DFT results

- Ta2Nb7 in C2/m, at 2 GPa: SG4 density of states N(E) averaged over approximately EF ± 0.2 eV 1.399 states/eV per atom
- A15 Ti3Ir in Pm-3n: GAM density of states N(E) averaged over approximately EF ± 0.2 eV 1.311 states/eV per atom
- LaAgO3 in Pm-3m: r2SCAN+rVV10 density of states N(E) averaged over approximately EF ± 0.2 eV 0.167 states/eV per atom
- Sr4Al5La in P4/mmm, on the lattice of Sr4Mg5La: hybrid DFT (HSE06) (remark: doubtful) density of states N(E) averaged over approximately EF ± 0.2 eV 0.543 states/eV per atom
- Pd3NiGe4 in Pm: DFT (r2SCAN) density of states N(E) averaged over approximately EF ± 0.2 eV 0.307 states/eV per atom
- CsNaMgPb in Ama2, -1.5% uniaxial strain along [001]: hybrid DFT (HSE06) (remark: doubtful: the average over energy may be far from the value at the Fermi level itself, and can even change the other way) density of states N(E) averaged over approximately EF ± 0.2 eV 0.186 states/eV per atom
- Er2SbSe in R-3m: BEEF-vdW density of states N(E) averaged over approximately EF ± 0.2 eV 2.576 states/eV per atom, mean carrier speed at the Fermi energy 0.475 10⁵ m/s, spin polarization near the Fermi level -95.51 %, maximum spin magnetic moment on a single atom 2.394 Bohr magnetons
- Y4SeO2 in R-3m: DFT (r2SCAN) density of states N(E) averaged over approximately EF ± 0.2 eV 0.431 states/eV per atom, isotropic shear modulus μ (Hill approximation) 54.52 GPa, VRH-averaged elastic modulus E 136.7 GPa, C11 170.2 GPa, C12 53.12 GPa, C13 55.86 GPa
- Mg6MnAs2 in P-62m: PBEsol+SOC density of states N(E) averaged over approximately EF ± 0.2 eV 0.617 states/eV per atom, maximum spin magnetic moment on a single atom 3.398 Bohr magnetons, magnitude of the largest atomic orbital magnetic moment 0.031 Bohr magnetons
- WP4 in C2/c: DFT-PBEsol density of states N(E) averaged over approximately EF ± 0.2 eV 0.109 states/eV per atom, isotropic shear modulus μ (Hill approximation) 101.2 GPa, VRH-averaged elastic modulus E 249.1 GPa, Poisson's ratio νH in the Hill approximation 0.230, polycrystalline longitudinal elastic wave velocity vl 6.722 km s⁻¹, isotropic aggregate VS 3.980 km s⁻¹
- ordered In0.5Al0.5Se in R-3m: DFT (r2SCAN) density of states N(E) averaged over approximately EF ± 0.2 eV 0.067 states/eV per atom, isotropic shear modulus μ (Hill approximation) 23.86 GPa, VRH-averaged elastic modulus E 62.04 GPa, C11 96.88 GPa, C12 32.18 GPa, C13 29.05 GPa
- PdNiSn2 in P4mm, +3% biaxial strain in the (001) plane: v2-sregTM density of states N(E) averaged over approximately EF ± 0.2 eV 0.422 states/eV per atom, mean carrier speed at the Fermi energy 5.613 10⁵ m/s
- Mn2CrSi in I4/mmm: DFT-PBEsol (remark: doubtful) density of states N(E) averaged over approximately EF ± 0.2 eV 1.094 states/eV per atom, spin polarization near the Fermi level 24.25 %, maximum spin magnetic moment on a single atom 1.695 Bohr magnetons, MCA energy (positive for easy-axis anisotropy) -0.004 meV/atom, magneto-crystalline anisotropy energy (MAE) per volume (positive values favour an easy axis) -0.057 MJ/m³, element-resolved orbital moment for the most magnetic element 0.002 Bohr magnetons
- V2NbB4 in Immm, on the lattice of Zr2NbB4: DFT-PBEsol density of states N(E) averaged over approximately EF ± 0.2 eV 0.540 states/eV per atom
- Cu3Co2PtNi2 in Fmmm: DFT-PBEsol density of states N(E) averaged over approximately EF ± 0.2 eV 1.439 states/eV per atom, spin polarization near the Fermi level -73.96 %, isotropic shear modulus μ (Hill approximation) 79.96 GPa, VRH-averaged elastic modulus E 212.6 GPa, maximum spin magnetic moment on a single atom 1.653 Bohr magnetons, Poisson's ratio νH in the Hill approximation 0.329
- Ba2IrRhSb2F2 in P-4m2: DFT-PBEsol density of states N(E) averaged over approximately EF ± 0.2 eV 0.554 states/eV per atom